1. the reaction CH2CHCCH2O* → CHCHCCH2O* + H* on Ru(10-11): harmonic transition-state theory on r2SCAN+rVV10//rev-vdW-DF2 (remark: the same calculation in rev-vdW-DF2 missed its lab check on barriers) log10 of the forward rate constant in s⁻¹ (200 °C) 11.2, log10 of the forward rate constant in s⁻¹ (300 °C) 11.6, log10 of the forward rate constant in s⁻¹ (400 °C) 11.9, log10 of the backward rate constant in s⁻¹ (300 °C, per site at unit coverages) 8.1
2. CH3CHCH_ads → CH3CCH_ads + H_ads on silicon-terminated NiSi2(111): harmonic transition-state theory on RPBE//rev-vdW-DF2 log10 of the forward rate constant in s⁻¹ (200 °C) -4.1, log10 of the forward rate constant in s⁻¹ (300 °C) -1.3, log10 of the forward rate constant in s⁻¹ (400 °C) 0.6, log10 of the backward rate constant in s⁻¹ (300 °C, per site at unit coverages) 5.8
3. elementary step Co(PF2)(PF3)* → Co(PF2)* + PF3* on CoAl(110) with mixed Al/Co termination: harmonic transition-state theory on optB88-vdW//rev-vdW-DF2 (remark: the same calculation in rev-vdW-DF2 missed its lab check on barriers; the saddle has no imaginary mode on a rigid slab; an earlier saddle may be higher) log10 of the forward rate constant in s⁻¹ (200 °C) 10.5, log10 of the forward rate constant in s⁻¹ (300 °C) 10.8, log10 of the forward rate constant in s⁻¹ (400 °C) 11.1, log10 of the backward rate constant in s⁻¹ (300 °C, per site at unit coverages) 10.5
4. the reaction AlH3(N(CH3)3)* → AlH2(N(CH3)3)* + H* on Al-terminated RuAl(100) precovered with 14.9 Al per nm², 1.07 nm² cell: harmonic transition-state theory on rev-vdW-DF2 (remark: this method missed its lab check on clean surfaces' barriers; a bond is so stretched that an adsorbate may be little more than its pieces; an adsorbed state may be short-lived; the layer is metastable; may be too fast, as any rise to the separated fragments isn't counted) log10 of the forward rate constant in s⁻¹ (200 °C) 10.9, log10 of the forward rate constant in s⁻¹ (300 °C) 11.0, log10 of the forward rate constant in s⁻¹ (400 °C) 11.1
5. SiH3(ads) → SiH2(ads) + H(ads) on TiSi(210) (Si termination, b < c < a setting): harmonic transition-state theory on r2SCAN+rVV10//rev-vdW-DF2 (remark: the same calculation in rev-vdW-DF2 missed its lab check on barriers) log10 of the forward rate constant in s⁻¹ (200 °C) 10.8, log10 of the forward rate constant in s⁻¹ (300 °C) 11.2, log10 of the forward rate constant in s⁻¹ (400 °C) 11.6, log10 of the backward rate constant in s⁻¹ (300 °C, per site at unit coverages) 11.9
6. dissociation step *N2 → 2 *N on the (110) facet of RhAl terminated by both Al and Rh: harmonic transition-state theory on r2SCAN+rVV10//rev-vdW-DF2 (remark: the same calculation in rev-vdW-DF2 missed its lab check on barriers; a much lower path may exist) log10 of the forward rate constant in s⁻¹ (200 °C) -22.8, log10 of the forward rate constant in s⁻¹ (300 °C) -16.8, log10 of the forward rate constant in s⁻¹ (400 °C) -12.6, log10 of the backward rate constant in s⁻¹ (300 °C, per site at unit coverages) -11.4, log10 of the reaction probability per collision from the gas (300 °C) -26.8
7. reaction CoCp2* + H* → Co(Cp)* + CpH* on Co/Si-terminated CoSi(100): harmonic transition-state theory on r2SCAN+rVV10//rev-vdW-DF2 (remark: the same calculation in rev-vdW-DF2 missed its lab check on barriers; the energy of spin polarization is rev-vdW-DF2's; may be too high, as its change with spin is borrowed; the path may rise further; only an estimate, as no saddle converged; the slab's lower magnetic state isn't used) log10 of the forward rate constant in s⁻¹ (200 °C, per site at unit coverages) -5.6, log10 of the forward rate constant in s⁻¹ (300 °C, per site at unit coverages) -2.3, log10 of the forward rate constant in s⁻¹ (400 °C, per site at unit coverages) 0.0, log10 of the backward rate constant in s⁻¹ (300 °C, per site at unit coverages) -18.9
8. the reaction CH3OH* → CH3* + OH* on Ru/Si-terminated CsCl-type RuSi(110): harmonic transition-state theory on r2SCAN+rVV10//rev-vdW-DF2 (remark: the same calculation in rev-vdW-DF2 missed its lab check on barriers) log10 of the forward rate constant in s⁻¹ (200 °C) -0.5, log10 of the forward rate constant in s⁻¹ (300 °C) 2.1, log10 of the forward rate constant in s⁻¹ (400 °C) 4.0, log10 of the backward rate constant in s⁻¹ (300 °C, per site at unit coverages) -2.0, log10 of the reaction probability per collision from the gas (300 °C) -8.2
9. dissociation of adsorbed CHCHC(CHC)CHCH into adsorbed CHCHC(CHC)CHC and H on Co(0001): harmonic transition-state theory on optB88-vdW//rev-vdW-DF2 (remark: the same calculation in rev-vdW-DF2 missed its lab check on barriers) log10 of the forward rate constant in s⁻¹ (200 °C) 8.7, log10 of the forward rate constant in s⁻¹ (300 °C) 9.5, log10 of the forward rate constant in s⁻¹ (400 °C) 10.1, log10 of the backward rate constant in s⁻¹ (300 °C, per site at unit coverages) 8.9
10. elementary step Al(CH3)2Cl* + TaI5* → Al(CH3)2ClI* + TaI4* on Al-terminated Al3Ta(110): harmonic transition-state theory on rev-vdW-DF2 (remark: this method missed its lab check on barriers; close to its periodic image, so may depend on the cell's size; further bonds break past the saddle) log10 of the forward rate constant in s⁻¹ (200 °C, per site at unit coverages) 3.6, log10 of the forward rate constant in s⁻¹ (300 °C, per site at unit coverages) 5.0, log10 of the forward rate constant in s⁻¹ (400 °C, per site at unit coverages) 6.0, log10 of the backward rate constant in s⁻¹ (300 °C, per site at unit coverages) -4.7
11. CH3C(CH2)(CH3)N ligand transfer from adsorbed Mo(CH3C(CH2)(CH3)N)((CH3)3CN) to the Mo(110) surface leaving adsorbed Mo((CH3)3CN): harmonic transition-state theory on rev-vdW-DF2 (remark: this method missed its lab check on barriers; a ligand is bound by another atom than usual; the saddle has no imaginary mode on a rigid slab; the barrier may be too low, as DFT didn't follow the whole path) log10 of the forward rate constant in s⁻¹ (200 °C) 3.9, log10 of the forward rate constant in s⁻¹ (300 °C) 5.5, log10 of the forward rate constant in s⁻¹ (400 °C) 6.7
12. reaction AlH3(N(CH3)3)* → AlH3* + N(CH3)3* on Al-terminated θ-CuAl2(001) precovered with 2.2 dmap per nm², 1.83 nm² cell, dmap: 1-dimethylamino-2-propoxide: harmonic transition-state theory on optB88-vdW//rev-vdW-DF2 (remark: the same calculation in rev-vdW-DF2 missed its lab check on clean surfaces' barriers; the surface itself rearranges; no saddle, and the path may rise further; may be too fast, as any rise to the separated fragments isn't counted) log10 of the forward rate constant in s⁻¹ (200 °C) 12.1, log10 of the forward rate constant in s⁻¹ (300 °C) 12.5, log10 of the forward rate constant in s⁻¹ (400 °C) 12.7, log10 of the reaction probability per collision from the gas (300 °C, if the layer doesn't block it) 0.0
13. the reaction NH3* + Cl* → NH2* + HCl* on Al-terminated γ-TiAl(110): harmonic transition-state theory on RPBE//rev-vdW-DF2 (remark: a lower minimum lies just before the saddle) log10 of the forward rate constant in s⁻¹ (200 °C, per site at unit coverages) -1.8, log10 of the forward rate constant in s⁻¹ (300 °C, per site at unit coverages) 0.6, log10 of the forward rate constant in s⁻¹ (400 °C, per site at unit coverages) 2.3
14. SiF3N(CH3)2_ads → SiF2N(CH3)2_ads + F_ads on silicon-terminated CoSi2(111): harmonic transition-state theory on RPBE//rev-vdW-DF2 (remark: the saddle is mainly another motion than the bond's breaking; the reactant is unbound in this method, so this means little) log10 of the forward rate constant in s⁻¹ (200 °C) 2.7, log10 of the forward rate constant in s⁻¹ (300 °C) 4.2, log10 of the forward rate constant in s⁻¹ (400 °C) 5.2
15. CH3N(C)CH2CH2N(CH2)CH3* dissociation to CH3N(C)CH2CH2N(CH)CH3* + H* on the NiAl(110) surface exposing both Al and Ni: harmonic transition-state theory on RPBE//rev-vdW-DF2 log10 of the forward rate constant in s⁻¹ (200 °C) 4.3, log10 of the forward rate constant in s⁻¹ (300 °C) 5.8, log10 of the forward rate constant in s⁻¹ (400 °C) 6.8, log10 of the backward rate constant in s⁻¹ (300 °C, per site at unit coverages) 7.5
16. reaction TiCpCl2* + Al(CH3)2Cl2* → Ti(CH3)CpCl2* + Al(CH3)Cl2* on Al-terminated Al3Ti(110): harmonic transition-state theory on r2SCAN+rVV10//rev-vdW-DF2 (remark: the same calculation in rev-vdW-DF2 missed its lab check on barriers; may include the slab's own magnetism; only an estimate, as no saddle converged; further bonds break past the saddle) log10 of the forward rate constant in s⁻¹ (200 °C, per site at unit coverages) -10.8, log10 of the forward rate constant in s⁻¹ (300 °C, per site at unit coverages) -6.8, log10 of the forward rate constant in s⁻¹ (400 °C, per site at unit coverages) -4.1